hexacoordinate site on the (100) face of ScF$_{3}$, reaction Sc* + F* + CH3OH(g) → Sc(OCH3)* + HF(g) at a top Sc atom (originally bonded to 6 F), 1.62 nm² cell; rev-vdW-DF2//r2SCAN+rVV10 (remark: not checked against measurements); reaction energy of the ligand's uptake: 0.34 eV
fluorinated m-ZrO$_{2}$($\bar{1}$11) with 18.0 F/nm², reaction ZrH2* + F* + H2(g) → ZrH3* + HF(g) at a top Zr atom (originally bonded to 6 F; already out on the surface, 6.4 Å from its lattice site), in a rebuilt form of the surface, 1.33 nm² cell; ωB97M-V//r2SCAN+rVV10 (remark: not checked against measurements; includes a rearrangement of the surface; the surface has many rebuilt forms, and lower ones may exist; the surface is metastable, as it has a lower form); reaction energy of the ligand's uptake: 1.72 eV